Computed values

Compound & Space group & Functional & Formation energy [eV/atom] \\
\hline
Al$_{3}$GaAs$_{4}$ & No. 160 & r2SCAN & -0.6 \\
ZrPo$_{2}$Te$_{3}$ & No. 63 & r2SCAN+D4 & -0.5 \\
SnCdS & No. 31 & r2SCAN+rVV10 & -0.4 \\
As$_{4}$S$_{3}$ & No. 11 & r2SCAN+rVV10 & -0.1 \\